First-principles data

crystal & space group & case & theory & energy of substitution [eV] \\
\hline
hexagonal yttrium nickel germanide (Y2NiGe3) & P6/mmm & Fe_Ni, on 1 of 4 sublattice sites & HSE06 & 1.57 \\